Simulation summary

Within r2SCAN, Bi2Rh2TiHf (Pm, No. 6) is found to have a computed least direct gap of 1.03 eV and a computed band gap with spin-orbit coupling of 0.93 eV.
SnTiS4 (P2/m, No. 10) was studied in r2SCAN+rVV10, where its interband ε2 (0.5 eV) equals 0.06, its interband ε2 (0.75 eV) equals 0.18, its interband ε2 (1 eV) equals 0.79, its interband ε2 (1.25 eV) equals 7.2, its interband ε2 (1.5 eV) equals 9.9 and its interband ε2 (2 eV) equals 8.9.
Rh2HfEu (P4/mmm, No. 123) was studied in r2SCAN, where its states at Fermi level with spin-orbit coupling equals 0.74 per eV per atom.
Pt2CoSc4 (R-3m, No. 166) was studied in r2SCAN, where its mean Bader charge (Sc) equals 1.56 e, its mean Bader charge (Co) equals -0.96 e and its mean Bader charge (Pt) equals -2.63 e.